DFT results

Q: What does r2SCAN meta-GGA give for the Mössbauer hyperfine parameters of 197Au in tetragonal MnAuAsO in P4/nmm?
A: The Au quadrupole splitting is 0.42 mm/s, the principal EFG component Vzz at the Au site is 3.93 ×10²¹ V/m² and the asymmetry parameter of the electric field gradient at Au is 0.00.